Formula; Case; Functional; Result
gaseous NbO2Br⁺; doublet, cation of: bromodioxoniobium; ωB97X-D3(BJ); "Hirshfeld atomic charge of Nb 1.25 e; lowest Hirshfeld partial charge on any O atom -0.21 e; most positive Hirshfeld charge on a single O atom -0.09 e; Hirshfeld atomic charge of Br 0.05 e; Hirshfeld spin population on the Nb atom -0.10; minimum O atomic spin population (Hirshfeld) 0.19"
gaseous Nb(O)Me3; name: trimethyloxoniobium; ωB97X-D3(BJ); "Hirshfeld atomic charge of Nb 0.88 e; Hirshfeld atomic charge of O -0.40 e; charge per CH3 ligand (Hirshfeld) -0.16 e"
gaseous Nb(NH2)2⁻; triplet, anion of: diamidoniobium; ωB97X-D3(BJ); "Hirshfeld atomic charge of Nb -0.32 e; charge on each amido ligand (Hirshfeld) -0.34 e; Hirshfeld spin population on the Nb atom 1.99; Hirshfeld α − β electron population on each amido ligand 0.00"
gaseous Nb(OEt)2⁺; triplet, cation of: diethoxoniobium; ωB97X-D3(BJ); "Hirshfeld atomic charge of Nb 0.98 e; Hirshfeld charge on each ethoxo ligand 0.01 e; Hirshfeld spin population on the Nb atom 1.94; Hirshfeld spin population on each ethoxo ligand 0.03"